Within r2SCAN on HSE06 geometries, an aluminum–chlorine defect pair (Al_Si–Cl_C) in 4H-SiC [P6_3mc] (4H polytype, charge -1, spin 1/2, on the hexagonal site of C and the quasi-cubic site of Si, about C1 symmetry, nucleus: Si with 3 C at 1.83 to 1.84 Å, 1 Cl at 2.47 Å and 1 Si at 2.63 Å, with the most spin) (remark: the isotropic part lacks core polarization) is found to have a ²⁹Si isotropic hyperfine coupling constant of -146 MHz and an anisotropic part b of the silicon-29 hyperfine interaction (where A∥ = a + 2b) of -44.3 MHz.

Within r2SCAN on HSE06 geometries, a gallium–manganese defect pair (Ga_Si–Mn_i) in Si-I (charge 0, spin 2, about Cs symmetry, nucleus: Si with 3 Si at 2.34 to 2.39 Å, 1 Ga at 2.45 Å and 1 Mn at 2.77 Å, 2.77 Å from the atom with the most spin) (remark: the isotropic part lacks core polarization) is found to have a ²⁹Si isotropic hyperfine coupling constant of -6.62 MHz and an anisotropic part b of the silicon-29 hyperfine interaction (where A∥ = a + 2b) of -1.08 MHz.